Calculated properties

[r²SCAN+rVV10] lithium and phosphorus co-doped zinc blende AlN, 4.17 at.% Li and 4.17 at.% P on the cation sublattice, stress-free, one quasi-random Al44Li2P2N48 cell (remark: the same calculation in HSE06 missed its lab check): calculated band-gap energy (counting any defect levels) = 1.5 eV